DFT results

compound; symmetry; case; theory; remark; result
ordered In0.8Al0.2P0.8Sb0.2; Cm; neutral vacant In site (VIn) (site 2 of 4), 30-atom cell, from the pure elements; r2SCAN+D3(BJ); doubtful: it includes the strain energy of another functional's geometry; defect formation energy 4.3 eV
PbCd4Te5; Imm2; (100) face, 4.6 Å film; GGA-PBEsol; -; EA 3.5 eV
PtNi2Ag3O6; C2/m; neutral vacant O site (VO) (site 1 of 2), 36-atom cell; r²SCAN; -; "DOS within ~0.4 eV of EF 0.270 states/eV per atom; spin polarization near EF 77.10 %; net magnetic moment of the simulation cell (spin only) 9 μ_B; largest local spin magnetic moment μ_spin 1.530 μ_B"
MgLa2GeO6; R-3; Cr substituting for Ge, 1 in 4; HSE06; -; "calculated ε(lowest unoccupied) − ε(highest occupied) 2.717 eV; net magnetic moment of the simulation cell (spin only) 2 μ_B; largest local spin magnetic moment μ_spin 1.952 μ_B"
Ir4Rh3; Fmmm; -; r2SCAN+SOC; -; DOS within ~0.4 eV of EF 1.024 states/eV per atom
ZrS; P4/nmm; Cr substituting for Zr, 1 in 16; r²SCAN; -; "cell parameter a 3.602 Å; c 5.536 Å; mean dopant-site bond length (CN = 6) 2.663 Å; ΔV_atom/V_atom -0.158 %"
Zr2PtSi2Ge; Pmn21; -; HSE06; -; calculated band gap Eg 0.0 eV
TiMo3Se8; Pmm2; neutral Ti-on-Mo antisite defect (TiMo) (site 3 of 3), 48-atom cell, from the pure elements; r2SCAN+rVV10; -; defect formation energy -0.6 eV
Ir7In; Fm-3m; -; vdW-DF-cx; -; DOS within ~0.4 eV of EF 0.833 states/eV per atom
Cs5AuAsP; R3m; -; HSE06; -; θD from elastic constants 107.0 K
BaCuSF; -; (100) thin film, about 8 Å thick; r²SCAN; -; EA 1.5 eV
MgBe2Se3; Cc; (010) face, 5.8 Å film; TASK; -; calculated Eg (direct) 3.877 eV
Pb2RuBiO6; P21/c; (001) surface, 12.5 Å film; r²SCAN; not the ground state; largest local spin magnetic moment μ_spin 1.657 μ_B
IrAlO4; Cmmm; -; r²SCAN; -; θD from elastic constants 617.3 K
CaCu2As2; P4/nmm; (100) face, 4.1 Å film; HSE06; -; calculated band gap Eg 0.0 eV
Ba2Pd4Zn3Ga; P-4m2; neutral Ga-on-Zn antisite (4-fold site), 30-atom cell; r²SCAN; -; DOS within ~0.4 eV of EF 0.444 states/eV per atom